{"formula": "Ac-Ir compound AcIr", "sg": "Cmcm, orthorhombic", "xc": "r2SCAN meta-GGA", "bulk modulus B_0 [GPa]": 79}
{"formula": "indium telluride (In₃Te₂)", "sg": "R-3m, rhombohedral", "xc": "r2SCAN+rVV10", "magnetization M [μB per atom]": 0.00}
{"formula": "MgHgTe2", "sg": "R3m", "xc": "r2SCAN+rVV10", "shear modulus [GPa]": 13, "Young modulus [GPa]": 35}
{"formula": "calcium cobalt germanide (CaCo₂Ge₂)", "sg": "I4/mmm, tetragonal", "case": "(001)-oriented surface", "xc": "r2SCAN meta-GGA", "surface energy [J m⁻²]": 1.20}
{"formula": "ZnSrAsF", "sg": "P4/nmm, tetragonal", "xc": "AFQMC on cohesion (with the RPA's size correction)", "cohesive energy from auxiliary-field quantum Monte Carlo [eV atom⁻¹]": 3.742, "fraction of the cohesive energy due to electron correlation [%]": 35}
{"formula": "TiPN₃", "sg": "C2/c, monoclinic", "xc": "HSE06 hybrid DFT", "computed band gap [eV]": 1.66}
{"formula": "CaZnO2", "sg": "Pnma", "xc": "r2SCANh", "E_f [eV atom⁻¹]": -2.40}
{"formula": "Ca6Co3RuO12", "sg": "R32", "xc": "r2SCAN+U", "magnetization M [μB per atom]": 0.00}
{"formula": "Zr3ZnS", "sg": "Cmcm", "xc": "the RPA on the bulk modulus (on r2SCAN's orbitals)", "bulk modulus K calculated within the RPA [GPa]": 120.8}
{"formula": "calcium palladium germanide (Ca₃Pd₂₀Ge₆)", "sg": "Fm-3m, cubic", "xc": "r2SCAN meta-GGA", "cell volume per atom [A^3/atom]": 16.5}
{"formula": "half-Heusler BiNiSc", "sg": "F-43m, cubic", "xc": "r2SCAN meta-GGA", "relative total energy ΔE of the PbFCl-type polymorph [meV atom⁻¹]": 182}
{"formula": "ZnSr₂GeSi₂", "sg": "P6₃/mmc, hexagonal", "case": "(11-20)-oriented surface", "xc": "r2SCAN meta-GGA", "surface energy [J m⁻²]": 0.72}
{"formula": "CuCrTeO6", "sg": "Pnn2", "xc": "r2SCAN meta-GGA", "magnetization M [μB per atom]": 0.11}
{"formula": "MgFe3O5", "sg": "Cmcm", "xc": "r2SCAN+U", "crystal density [g/cm³]": 5.04, "energy relative to competing phases [meV atom⁻¹]": 69}
{"formula": "molybdenum cobalt phosphide (MoCoP)", "sg": "Pnma, orthorhombic", "case": "(210)-oriented surface", "xc": "r2SCAN meta-GGA", "surface energy [J m⁻²]": 2.04}
{"formula": "Mn-Ti-Ga compound Mn₂TiGa", "sg": "P4/mmm, tetragonal", "xc": "r2SCAN meta-GGA", "cell volume per atom [A^3/atom]": 13.6}
{"formula": "Sc-Co-Al compound ScCo₂Al", "sg": "Fm-3m, cubic", "xc": "r2SCAN meta-GGA", "E_f [eV atom⁻¹]": -0.42}
{"formula": "calcium aluminum oxide (Ca₂Al₂O₅)", "sg": "Ima2, orthorhombic", "case": "element: Al", "xc": "GIPAW in r2SCAN-L, on the structure from r2SCAN", "mean ²⁷Al isotropic chemical shift δ_iso [ppm]": 43, "maximum span Ω of the ²⁷Al magnetic shielding tensor [ppm]": 61}
{"formula": "Sc-Mg-Al compound ScMg₂Al", "sg": "Pmmm, orthorhombic", "xc": "r2SCAN meta-GGA", "magnetization M [μB per atom]": 0.00}
{"formula": "CoV3O8", "sg": "Iba2", "xc": "r2SCAN+U", "shear modulus [GPa]": 48, "Young modulus [GPa]": 126}
{"formula": "niobium selenide (Nb₃Se₂)", "sg": "I4/mmm, tetragonal", "xc": "r2SCAN+rVV10", "computed band gap [eV]": 0.00}
{"formula": "silver tin fluoride (Ag₂SnF₇)", "sg": "C2/c, monoclinic", "xc": "r2SCAN+rVV10", "bulk modulus B_0 [GPa]": 20}
{"formula": "lithium tantalum oxide (LiTaO₂)", "sg": "P6₃/mmc, hexagonal", "case": "element: Li", "xc": "r2SCAN, harmonic", "lowest optical phonon frequency ω_opt(Γ) in r2SCAN (< 0 if imaginary) [1/cm]": 55, "frequency of the top phonon branch at Γ at the r2SCAN level, ignoring LO-TO splitting [1/cm]": 694, "lowest phonon frequency at cell-doubling wave vectors from r2SCAN (negative values denote imaginary modes) [1/cm]": 38, "frequency of the most unstable phonon mode from r2SCAN (negative, or 0 if all modes are stable) [1/cm]": 0, "maximum phonon frequency (r2SCAN) [1/cm]": 720, "average phonon frequency ⟨ω⟩ calculated with r2SCAN [1/cm]": 377}
{"formula": "Ba3Rh7B2", "sg": "R-3m", "xc": "r2SCAN meta-GGA", "bulk modulus B_0 [GPa]": 113}